First-principles data

Within DFT-r2SCAN, a Ga atom (bonded to 4 O; 3.37 Å from the defect) at an O vacancy holding one H (charge -1; as H on metal; the missing O was bonded to 1 In and 2 Zn; nearest metals Zn at 1.2 Å, In at 1.9 Å, Zn at 2.1 Å, Ga at 3.1 Å and Zn at 3.7 Å) in InGaZnO4 in a low-density amorphous state at 5.53 g/cm³ (remark: not checked against measurements; a learned potential made the glass; metals trap two of the electrons, and in HSE06 such forms are almost never as stable as charge +1; includes a lasting rearrangement of the glass; without the cell's charged background, about 0.2 eV higher per unit of positive charge; with the core hole its sign may differ) is found to have an initial-state Ga 1s binding-energy shift (relative to its element's mean in the defect-free film) of -0.18 eV and an initial-state Ga 1s binding-energy shift (relative to the same atom without the defect) of -0.04 eV.
Within DFT-r2SCAN, the fcc Ir(111)/F (6.9 atoms/nm²)/fcc Ir(111) interface (stacking from bottom to top, close-packed rows parallel, leads aligned) (remark: an idealized interface; a lower structure may exist) is found to have a mean Bader charge of the interlayer's F atoms of -0.61 e and a shortest F-Ir distance of 2.04 Å.
Within ωB97M-V//r²SCAN+rVV10, the reaction O-H* + Ru(EtCp)(dmpd) → O-Ru(dmpd)* + EtCpH (Ru(EtCp)(dmpd) = (2,4-dimethylpentadienyl)(ethylcyclopentadienyl)ruthenium) on amorphous HfO2 with 6.7 OH per nm² (1.19 nm² cell) (remark: not checked against measurements; one patch of a glass that a learned potential made) is found to have a reaction energy (from the separated reactants to the adsorbed products) of 0.20 eV, a reaction energy (from the separated reactants to the separated products) of 0.77 eV and a desorption energy of the gaseous product of 0.57 eV.
Within r²SCAN ΔSCF on r²SCAN+rVV10 geometries, a surface Ru atom (bonded to H and 9 Ru; level with the adsorbate-free surface's top heavy atom) beside intact adsorbed SiHMe3 on bare Ru(0001) (coverage 0.99 per nm²) (remark: its lab check passed, but had no case like this; at best metastable, as a reacted form is lower) is found to have a core-level Ru 3d5/2 binding energy (from the Fermi level, calibrated to one measured line) of 279.68 eV, a core-level Ru 3d5/2 binding-energy shift (relative to the substrate's own line) of -0.31 eV, an initial-state part of the Ru 3d5/2 shift (relative to the substrate's own line) of -0.26 eV and a final-state (screening) part of the Ru 3d5/2 shift (relative to the substrate's own line) of -0.05 eV.